r²SCAN predicts that the Ga_Si defect (site 4 of 4) in CoPd3Si4 in Pm (1 in 16) has a length of lattice vector a of 5.516 angstrom, a length of lattice vector b of 3.317 angstrom, a unit cell dimension c of 6.094 angstrom, a ⟨d⟩ from the doped site to its 8 NNs of 2.576 angstrom and a change in average atomic volume of 0.316 %.